Calculated properties

Pb7S4Se3 (R3m, rhombohedral) by PBEsol -> energy difference ΔE with respect to the R-3m arrangement having 29% dissimilar-atom pairs 0.006 meV atom⁻¹